First-principles data

According to DFT-PBEsol, GeLa₂Rh₃ (R3̄m) ((0001) plane strained biaxially by -4.5%, remaining dimensions unchanged) (remark: without LO-TO splitting) has a highest optical phonon frequency at Γ of 316 cm^-1.

According to DFT-PBEsol, Mn₇S₃Te₄ (Imm2) (remark: not the ground state) has a formation energy of -0.04 eV per atom.